[PBEsol on HSE06 geometries] monoclinic gallium(III) oxide, Be–In defect pair (Be_Ga–In_Ga), charge +1, spin 1, on the Ga site with 4 O at a mean 1.84 Å and the Ga site with 6 O at a mean 2.00 Å, about C1 symmetry, nucleus: Ga with 6 O at 1.91 to 2.16 Å, 2.16 Å from the atom with the most spin: CQ(⁶⁹Ga) = 17.7 MHz, local spin population from Voronoi analysis = -0.006 electrons
[DD-PBE0 on HSE06 geometries] hexagonal gallium nitride, Fe–Li defect pair (Fe_Ga–Li_Ga), charge 0, spin 5/2, about C1 symmetry, nucleus: Ga with 4 N at 1.93 to 1.95 Å, 5.54 Å from the atom with the most spin (remark: the ground state is unsure; may be spin-contaminated): CQ(⁶⁹Ga) = 13.6 MHz, local spin population from Voronoi analysis = -0.005 electrons